1. N diffusion along the coincidence interface of Mo(110) with Ti(0001), 15:14 lattice match, 0.4° rotation, strains of 1.4% and -0.6% in Ti: GGA-PBEsol (remark: the same calculation in r2SCAN missed its lab check; an idealized interface; may depend on the cell's width; some host atoms leave their sites in the lowest form; the defect probably lies lower away from the interface; a lower structure of the clean boundary exists) energy of the N interstitial relative to the lowest-energy N configuration there 0.00 eV